{"formula": "BaZn", "sg": "P63/mmc", "case": "(11-20) surface, 11.5 Å film", "xc": "HISS", "calculated electronic band gap [eV]": 0.0}
{"formula": "LaZnPO(1 0 0)", "sg": "#129", "case": "6.0 Å film", "xc": "DFT-HSE06", "calculated electronic band gap [eV]": 1.3, "expt.": "bulk LaZnPO (P4/nmm): band gap 1.5 eV (approximate)"}